DFT results

SrCe2O4 (strontium cerium oxide) (Pnma) was studied in r²SCAN+U, where its enthalpy of formation equals -3.56 eV per atom. Rb4AuOI (Cmcm) was studied in r²SCAN+rVV10, where its enthalpy of formation equals -1.04 eV per atom.